TiAu2 (I4/mmm, No. 139), (110) plane strained biaxially by -0.75%; MACE-MPA-0 (machine-learned potential); energy relative to the unstrained cell 2.330 meV/atom; mean in-plane stress, positive in tension -2.930 GPa
Ta5Nb3 (P4/mmm, No. 123), (001)-plane biaxial strain: +1.5%, cell clamped out of plane; DFT-r2SCAN (remark: doubtful); energy relative to the unstrained cell 10.41 meV/atom
Nb3Ir (Pm-3n), +1% uniaxial strain along [111]; PET-OMAD-S (machine-learned potential); energy relative to the unstrained cell 1.049 meV/atom; uniaxial stress, positive in tension 1.945 GPa
BeMg2SeTe2 (Imm2, No. 44), (010) plane strained biaxially by -2.4%; PET-OMat-S (machine-learned potential); energy relative to the unstrained cell 7.326 meV/atom; mean in-plane stress, positive in tension -1.807 GPa
PtAu5 (P-62m, No. 189), -3% [1-100] uniaxial strain, lateral dimensions fixed; DFT-r2SCAN (remark: doubtful); energy relative to the unstrained cell 13.56 meV/atom
In2Si2O7 (C2/m), +1.6% uniaxial strain along [001], other dimensions held; PET-OMAD-S (machine-learned potential); energy relative to the unstrained cell 2.120 meV/atom; uniaxial stress, positive in tension 3.484 GPa
Pb2TiBiSe6 (R-3, No. 148), (0001)-plane biaxial strain: -3%, cell clamped out of plane; SevenNet-l3i5 (machine-learned potential); energy relative to the unstrained cell 9.362 meV/atom; mean in-plane stress, positive in tension -1.999 GPa
dihafnium sulfide (P63/mmc, No. 194), uniaxial strain ∥ [1-100]: -0.8%; DFT-PBEsol; energy relative to the unstrained cell 0.756 meV/atom; uniaxial stress, positive in tension -1.288 GPa
Fe2Co5Ni (I4/mmm, No. 139), uniaxial strain ∥ [001]: -1%; EAM (force field); energy relative to the unstrained cell 0.103 meV/atom; uniaxial stress, positive in tension -0.483 GPa
Pt2Pd5 (C2/m, No. 12), (001)-plane biaxial strain: +2%, cell clamped out of plane; EAM (force field); energy relative to the unstrained cell 17.08 meV/atom; mean in-plane stress, positive in tension 8.462 GPa
Cu2CdGeSe2Te2 (C2, No. 5), (010) plane strained biaxially by -1.6%; GAM; energy relative to the unstrained cell 2.643 meV/atom; mean in-plane stress, positive in tension -0.869 GPa
In3Ga3PAs5 (R3, No. 146), uniaxial strain ∥ [0001]: -1%; DFT-r2SCAN; energy relative to the unstrained cell 1.200 meV/atom; uniaxial stress, positive in tension -1.402 GPa
CH2ClI (Pna21, No. 33), (001) plane strained biaxially by +1%; PET-OMat-S+D3(BJ) (machine-learned potential); energy relative to the unstrained cell 0.132 meV/atom; mean in-plane stress, positive in tension 0.088 GPa
Al5Ga3N8 (C222, No. 21), +1.5% [100] uniaxial strain, lateral dimensions fixed; DFT-r2SCAN; energy relative to the unstrained cell 3.367 meV/atom; uniaxial stress, positive in tension 8.486 GPa
SnGe5Pb2 (Pmm2), -2.25% uniaxial strain along [001]; MACE-MPA-0 (machine-learned potential); energy relative to the unstrained cell 1.240 meV/atom; uniaxial stress, positive in tension -0.591 GPa
Ta2Co (I4/mcm, No. 140), uniaxial strain ∥ [110]: -3%; DFT-PBEsol; energy relative to the unstrained cell 8.441 meV/atom; uniaxial stress, positive in tension -5.668 GPa
Pd4Cu3Sn2 (C2/m, No. 12), (100)-plane biaxial strain: +2%, cell clamped out of plane; DFT-r2SCAN (remark: doubtful); energy relative to the unstrained cell 12.15 meV/atom
Nb3Au (Pm-3n, No. 223), uniaxial strain ∥ [001]: +1.5%; PET-OMat-S (machine-learned potential); energy relative to the unstrained cell 2.592 meV/atom; uniaxial stress, positive in tension 3.123 GPa
beta-MoB (Cmcm), -0.8% uniaxial strain along [010]; DFT-HSE06; energy relative to the unstrained cell 1.065 meV/atom; uniaxial stress, positive in tension -3.898 GPa
Pb3STe2 (Immm, No. 71), (010) plane strained biaxially by +1.5%; PET-OMat-S (machine-learned potential); energy relative to the unstrained cell 4.882 meV/atom; mean in-plane stress, positive in tension 1.529 GPa
Na4HgP2 (R-3m, No. 166), uniaxial strain ∥ [0001]: -0.75%; PET-OMat-S+D3(BJ) (machine-learned potential); energy relative to the unstrained cell 0.287 meV/atom; uniaxial stress, positive in tension -0.504 GPa
CoFe (Cmme, No. 67), [010], [100] shear strain component = +1.12%; MACE-MPA-0 (machine-learned potential); energy relative to the unstrained cell 0.612 meV/atom; shear stress 1.512 GPa
In4P2BiSb (Pmm2, No. 25), uniaxial strain ∥ [100]: -1.5%; SCAN; energy relative to the unstrained cell 1.917 meV/atom; uniaxial stress, positive in tension -1.131 GPa
Ca8Co (Fm-3m, No. 225), uniaxial strain ∥ [110]: -0.75%; HSE12s; energy relative to the unstrained cell 0.223 meV/atom; uniaxial stress, positive in tension -0.245 GPa
PbZn7O8 (P3m1, No. 156), (0001) plane strained biaxially by +4.5%; DFT-r2SCAN (remark: doubtful); energy relative to the unstrained cell 29.82 meV/atom
C6H2F4O2 (P21/c, No. 14), (010) plane strained biaxially by +3%; rVV10; energy relative to the unstrained cell 2.127 meV/atom; mean in-plane stress, positive in tension 1.054 GPa
dry ice (carbon dioxide), +3% [110] uniaxial strain, lateral dimensions fixed; r²SCAN+D3(BJ); energy relative to the unstrained cell 0.181 meV/atom; uniaxial stress, positive in tension 0.552 GPa
Pt2NiAgCo8 (P2/m, No. 10), uniaxial strain ∥ [010]: +1%; EAM (force field); energy relative to the unstrained cell 0.270 meV/atom; uniaxial stress, positive in tension 0.754 GPa
NaCuMnSe2 (Cm), +1.6% biaxial strain in the (001) plane, other dimensions held; MACE-MPA-0 (machine-learned potential); energy relative to the unstrained cell 3.032 meV/atom; mean in-plane stress, positive in tension 1.372 GPa
wurtzite InSb (P63mc), -1.2% uniaxial strain along [0001]; DFT-r2SCAN; energy relative to the unstrained cell 1.287 meV/atom; uniaxial stress, positive in tension -0.978 GPa
Ta2TiSi3C6 (P3m1, No. 156), (11-20)-plane biaxial strain: +3%, cell clamped out of plane; DFT-HSE06; energy relative to the unstrained cell 32.19 meV/atom; mean in-plane stress, positive in tension 13.59 GPa
Fe6Cu3PdNi2 (P4/mmm, No. 123), (001) plane strained biaxially by -2.25%; PET-OMat-S (machine-learned potential); energy relative to the unstrained cell 7.936 meV/atom; mean in-plane stress, positive in tension -4.883 GPa